DFT results

Crystal & Case & Theory & Remark & ΔE w.r.t. AbA Bc stacking [meV per unit cell] & Spacing of the atomic planes bounding the van der Waals gap [Å] & Electrostatic potential step Δφ across the slab (vacuum above minus below) [mV] \\
\hline
a bilayer of boron phosphide on WSSe (S-W-Se from the bottom) with its upper layer shifted 5/6 of the cell's long diagonal from AbA Ab stacking & sites lettered from the bottom, anions in capitals, strained to a common lattice, AbA Bc is at 1/3 & r2SCAN+rVV10 & not checked against measurements & 40.32 & 3.761 & 786.6 \\